According to PBE+D3(BJ), neutral S on the Mo site (next to 3 S and 3 Se) in trigonal Mo2S2SeTe (No. 156) (24-atom cell, from the pure elements) has a formation enthalpy of 5.32 eV.

At the PET-OMat-S (machine-learned potential) level, a neutral vacancy on the Br sublattice in a sheet of TiPBr (36-atom cell, from the pure elements) shows a formation enthalpy of 2.16 eV.

According to optB88-vdW, a neutral vacancy on the W sublattice in orthorhombic W2MoSi6 (No. 69) (27-atom cell, from the pure elements) (remark: doubtful: it includes the strain energy of another functional's geometry) has a formation enthalpy of 2.82 eV.

According to DFT (LDA), a neutral vacancy on the Mo sublattice in hexagonal TaMoSe4 (No. 187) (24-atom cell, from the pure elements) (remark: doubtful: it includes the strain energy of another functional's geometry) has a formation enthalpy of 5.35 eV.

At the DFT-PBE level, a neutral vacancy on the S sublattice in rhombohedral Cu3NbSe3S (No. 160) (32-atom cell, from the pure elements) shows a formation enthalpy of 3.76 eV.

According to DFT-PBEsol, a neutral Si self-interstitial in rhombohedral HfTaSi2 (No. 166) (28-atom cell, from the pure elements) has a formation enthalpy of 0.79 eV.

According to SCAN, a neutral H interstitial in wurtzite BAs (36-atom cell, As-rich) (remark: doubtful: it includes the strain energy of another functional's geometry) has a formation enthalpy of 2.25 eV.

According to DFT-r2SCAN, a neutral Te interstitial in Pb2SeTe (R-3m) (28-atom cell, from the pure elements) (remark: doubtful: it includes the strain energy of another functional's geometry) has a formation enthalpy of 2.81 eV.

At the DFT-PBE level, a neutral C interstitial in Ti3CN2 (P-3m1) (24-atom cell, from the pure elements) (remark: doubtful: it includes the strain energy of another functional's geometry) shows a formation enthalpy of 6.20 eV.

At the DFT-r2SCAN level, a neutral Mo-on-Ag antisite in Mo3Ag (P2/m) (24-atom cell, Mo-rich) shows a formation enthalpy of 0.47 eV.

According to DFT-PBE, a neutral vacancy on the Si sublattice (site 4 of 5) in orthorhombic ordered Si0.5Ge0.4Sn0.1 (No. 44) (50-atom cell, from the pure elements) has a formation enthalpy of 0.75 eV.

At the PBE+D3(BJ) level, a neutral Se-on-W antisite in MoWSe4 (P-3m1) (36-atom cell, from the pure elements) shows a formation enthalpy of 4.65 eV.

At the PET-OMAD-S (machine-learned potential) level, a neutral H interstitial in rucklidgeite (PbBi2Te4) (28-atom cell, from the pure elements) (remark: doubtful: it includes the strain energy of another functional's geometry) shows a formation enthalpy of 0.67 eV.

At the DFT-PBE level, a neutral vacancy on the P sublattice (site 3 of 6) in trigonal InGa3Al2P6 (No. 156) (36-atom cell, from the pure elements) shows a formation enthalpy of 3.34 eV.

At the MACE-MPA-0+D3(BJ) (machine-learned potential) level, a neutral Te vacancy (site 4 of 9) in Bi4InSbTe9 (P1) (30-atom cell, from the pure elements) shows a formation enthalpy of 1.45 eV.

According to PET-OMat-S (machine-learned potential), neutral Pd on the Au site in rhombohedral PdAu (No. 166) (under -0.5% of biaxial strain in the (0001) plane ({111} on the underlying cubic axes), 32-atom cell, Pd-rich) has a formation enthalpy of -0.15 eV.

According to PET-OMat-S (machine-learned potential), a neutral vacancy on the Sb sublattice (next to 1 Al and 3 In) in monoclinic InGa2Al2Sb5 (No. 8) (30-atom cell, from the pure elements) has a formation enthalpy of 1.75 eV.

At the DFT-PBE level, a neutral vacancy on the N sublattice (site 3 of 6) in monoclinic In2AlN3 (No. 8) (24-atom cell, from the pure elements) (remark: doubtful: it includes the strain energy of another functional's geometry) shows a formation enthalpy of 3.16 eV.

According to DFT-PBE, neutral Se on the Pb site (site 3 of 3) in monoclinic Pb5Sn3Se8 (No. 10) (32-atom cell, from the pure elements) (remark: doubtful: it includes the strain energy of another functional's geometry) has a formation enthalpy of 2.12 eV.

According to PBE+D3(BJ), a neutral Se-on-W antisite in 2H-WSe2 (P63/mmc) (under +1% of biaxial strain in the (0001) plane, 24-atom cell, Se-rich) has a formation enthalpy of 2.95 eV.

At the SevenNet-l3i5+D3(BJ) (machine-learned potential) level, a neutral vacancy on the P sublattice (site 2 of 5) in monoclinic ordered Ga0.2Al0.8P (No. 8) (30-atom cell, from the pure elements) shows a formation enthalpy of 3.27 eV.

At the DFT-PBE level, a neutral vacancy on the C sublattice (next to 6 Ta) in monoclinic HfTa4C5 (No. 12) (30-atom cell, from the pure elements) (remark: doubtful: it includes the strain energy of another functional's geometry) shows a formation enthalpy of 0.76 eV.

At the PET-OMat-S (machine-learned potential) level, a neutral H interstitial in diamond cubic Si (32-atom cell, from the pure elements) shows a formation enthalpy of 1.37 eV.

According to PBE+D3, a neutral O vacancy (next to 3 Al and 1 Cu) in AuCuAl2O4 (P-6m2) (32-atom cell, from the pure elements) (remark: doubtful: it includes the strain energy of another functional's geometry) has a formation enthalpy of 5.43 eV.